Computed values

r²SCAN-L run on Ca2FePbO6 in I4/m (remark: not the ground state) finished: net spin moment = 0.21 μB/atom
rVV10 run on C4H4Cl2HgN2O in P21/c, at 6 GPa (remark: doubtful: two programs disagree under rVV10) finished: average electron effective mass = 1.39 m_e
optB88-vdW run on Pd3Ag2Pb in Cmmm finished: E_f = -0.13 eV atom⁻¹
r2SCAN run on Heusler Co2FeIn in Fm-3m finished: single-crystal elastic constant C12 = 132.7 GPa, single-crystal elastic constant C44 = 104.6 GPa, maximum local spin moment = 3.059 Bohr magnetons, Poisson's ratio ν_H in the Hill approximation = 0.302, longitudinal sound speed in the polycrystalline material = 5.338 km/s, transverse wave speed c_T in a polycrystalline solid = 2.842 km/s
PBEsol+SOC run on TaFeNi2 in P4/mmm finished: net spin moment = 0.20 μB/atom
PBEsol run on Ba2AlSbO6 in Fm-3m finished: mass per unit volume = 6.873 g/cm3, ⟨d_NN⟩ = 2.136 Å, a-axis lattice constant = 7.947 Å, mean bond length between the Ba site and its 12 nearest neighbours = 2.810 Å
PBEsol run on Zr2Mo3WO16 in P1, (001) biaxial strain, ε = +1% finished: strain-induced change in total energy = 1.256 meV per atom, average in-plane stress (tensile positive) = 1.877 GPa
PBEsol run on Cs6GaBAs4 in C2 finished: average electron effective mass = 0.32 m_e